pyrochlore Bi<sub>2</sub>Os<sub>2</sub>O<sub>7</sub>, +1.5% biaxial strain in the (001) plane by r²SCAN => ΔE vs. the undeformed cell 5.212 meV per atom, direction-averaged in-plane stress σ<sub>ip</sub> (positive for tension) 4.604 GPa